r²SCAN shifted to the HSE06 gap run on Bi5 O12 Os2 (C2/m, no. 12) finished: refractive index at 589 nm in a direction 20° from the b axis = 1.95, refractive index n at 33° from [100] (λ = 589 nm) = 2.18, refractive index (589 nm, 49° from c) = 2.78
r²SCAN+U+rVV10 run on K2Mn3Cl8 (C2/m) finished: Néel transition temperature = 5.7 K, mean-field transition temperature TMF = 15 K, Curie–Weiss temperature = 8.9 K
r²SCAN+U run on O10 Pa1 Pu4 (I4/m, no. 87) finished: mean Bader atomic volume of protactinium = 15.0 Å^3, mean Bader atomic volume of plutonium = 15.6 Å^3, mean Bader atomic volume of oxygen = 12.2 Å^3
HSE06 hybrid DFT run on Ba2 Ir1 O5 (Pnma, no. 62) finished: calculated direct gap Eg^dir = 2.08 eV
r2SCAN meta-GGA run on Ca1 Se2 (I4/mcm, no. 140) finished: calculated direct gap Eg^dir = 1.98 eV
r2SCAN meta-GGA run on As4 Au1 Sn5 (I4/mmm, no. 139) finished: ΔHf = -0.05 eV atom⁻¹
r2SCAN meta-GGA run on CaAgO2 (Cmmm) finished: imaginary part of the interband dielectric function at 3 eV = 1.3, imaginary part of the interband dielectric function at 5 eV = 2.1
HSE06 hybrid DFT run on NaAg2RhF8 (P-1) finished: calculated direct gap Eg^dir = 0.70 eV
r2SCAN meta-GGA run on C1 Cu1 La1 Mn1 (P4/nmm, no. 129) finished: mean Bader atomic volume of lanthanum = 21.5 Å^3, mean Bader atomic volume of manganese = 9.7 Å^3, mean Bader atomic volume of copper = 18.0 Å^3, mean Bader atomic volume of carbon = 13.7 Å^3
r2SCAN meta-GGA run on C15 Cr5 La12 (P-62m, no. 189) finished: atomic volume = 17.8 Å³ per atom
r²SCAN+rVV10 run on Ge1 Se3 Sn2 (Immm, no. 71) finished: R at λ = 450 nm = 67 %, R at λ = 550 nm = 67 %, R at λ = 633 nm = 62 %, R at λ = 650 nm = 62 %
r²SCAN+U run on Ni2PtF8 (C2/m) finished: modulus of rigidity = 32.1 GPa, modulus of elasticity = 85.4 GPa, negative ratio of transverse to axial strain = 0.33, ρ = 5.95 g/cm³, bulk modulus B = 84.8 GPa, elastic anisotropy index Aᵁ = 1.4
r2SCAN meta-GGA run on Al6 Ba1 Co2 Ga3 (P6/mmm, no. 191) finished: R at λ = 450 nm = 53 %, R at λ = 550 nm = 54 %, R at λ = 633 nm = 60 %, R at λ = 650 nm = 61 %
HSE06 hybrid DFT run on Po2 Ra1 Tl2 (R-3m, no. 166) finished: calculated direct gap Eg^dir = 1.99 eV, calculated fundamental gap including spin–orbit effects = 1.00 eV, calculated minimum vertical band gap in the presence of SOC = 1.11 eV
r2SCAN meta-GGA run on Ag1 Al2 Ga5 (P1, no. 1) finished: average Bader charge of Ag = -0.37 e, average Bader charge of Ga = -0.20 e, average Bader charge of Al = 0.69 e
r²SCAN+rVV10 shifted to the HSE06 gap run on Rb2(O2)Br (C2/m) finished: direct absorption edge (α = 1 μm⁻¹) = 4.34 eV, calculated E_onset − Eg = 1.58 eV, direct absorption edge (α = 10 μm⁻¹) = 7.42 eV, direct-transition absorption coefficient α(589 nm) = 0.00 per μm, ideal PCE at 0.5 μm absorber thickness (direct transitions only) = 0.3 %